Within RPBE//rev-vdW-DF2, the dissociation of adsorbed CH3CH2I into adsorbed CH3CHI and H on CO-precovered Mo(110) (10.7 CO per nm²) (lateral cell area: 1.12 nm²) (remark: the layer rearranges into a higher form than its reference, and a lower one may exist; an adsorbed state may be short-lived) is found to have a reverse activation barrier from the separately adsorbed products of 0.58 eV.

Within r2SCAN+rVV10//rev-vdW-DF2, the reaction CO2* → CO* + O* on Ir(211) precovered with 9.1 O per nm² (1.09 nm² cell) (remark: the same calculation in rev-vdW-DF2 missed its lab check on clean surfaces' barriers; the layer rearranges into a higher form than its reference, and a lower one may exist; the layer has a lower arrangement that the search missed; the search may have missed a lower arrangement of the layer) is found to have a reverse activation barrier from the separately adsorbed products of 0.81 eV.

Within RPBE//rev-vdW-DF2, the decomposition of Si3H8* to SiH3SiH2* + SiH3* on acac-covered Ni/Si-terminated NiSi(111) at 1.9 acac/nm² (1.54 nm² cell, acac: acetylacetonate) (remark: the surface itself rearranges; only an estimate, as no saddle converged) is found to have a reverse activation barrier from the separately adsorbed products of 2.49 eV and a TS energy vs. gas-phase reactant of 2.06 eV.

the reaction W(cyclo[CCHCHCHCHCH])* → W* + cyclo[CCHCHCHCHCH]* on Si-terminated tetragonal WSi2(112) precovered with 14.5 Si per nm² (lateral cell area: 1.24 nm²) was studied in optB88-vdW//rev-vdW-DF2 (remark: the same calculation in rev-vdW-DF2 missed its lab check on clean surfaces' barriers; an adsorbed state may be short-lived; the surface itself rearranges; the layer rearranges into a lower form than its reference; the search may have missed a lower arrangement of the layer), where its reverse activation barrier from the separately adsorbed products equals 0.91 eV.

Within RPBE//rev-vdW-DF2, the reaction SiHCl3* → SiCl3* + H* on Ru/Si-terminated CsCl-type RuSi(110) precovered with 14.4 Si per nm² (lateral cell area: 0.97 nm²) (remark: the surface itself rearranges) is found to have a reverse activation barrier from the separately adsorbed products of 1.46 eV.

Within RPBE//rev-vdW-DF2, the reaction HCOOH* → HCO* + OH* on Ru(0001) precovered with 1.3 dmbd per nm² (1.59 nm² cell, dmbd: 2,3-dimethylbutadiene) (remark: an adsorbed state may be short-lived) is found to have a reverse activation barrier from the separately adsorbed products of 0.60 eV.

Within rev-vdW-DF2, the reaction NiCl2* → NiCl* + Cl* on Ni-terminated δ-Ni2Si(100) (axes b < a < c) precovered with 11.5 H per nm² (1.05 nm² cell) (remark: this method missed its lab check on clean surfaces' barriers; the layer rearranges into a higher form than its reference, and a lower one may exist) is found to have a reverse activation barrier from the separately adsorbed products of 0.97 eV.